formula	symmetry	functional	E_mix (ref. Ga3PAs2 and Ga3NAs2, both Cm) [meV/atom]
Ga6PNAs4	Cm, #8	DFT (LDA)	18.56